First-principles data

Nb2AsP (100) (Imm2, No. 44), 6.8 Å slab / revPBE / electron work function: 4.46 eV
MoVH (010) (Cm, No. 8), 7.9 Å slab / GGA-PBE / electron work function: 3.97 eV
GaTlS2 (P3m1, No. 156), ultrathin sheet, 4-layer stack / PBE+D3(BJ) (remark: doubtful) / electron work function: 6.57 eV
NbTaN (100) (P4/nmm, No. 129), 6.3 Å slab / GGA-PBE / electron work function: 3.62 eV
InBi, (100) film, about 12 Å thick / GGA-PBE / electron work function: 4.04 eV
Ni2GeSi (010) (P21/m, No. 11), 3.4 Å slab / GGA-PBE / electron work function: 4.31 eV
NiPdSi (F-43m), (110) surface, 3.9 Å film / GGA-PBE / electron work function: 4.93 eV
CSi4 (010) (C2/m, No. 12), 3.5 Å slab / GGA-PBEsol / electron work function: 4.60 eV